Simulation summary

LiCaMg₂ (#123) by GGA-PBE (remark: without LO-TO splitting) → highest Γ-point phonon frequency 295 1/cm